C9H9NO5S (space group P-1)
functional: r²SCAN+rVV10
d_NN(O–S): 1.44 Å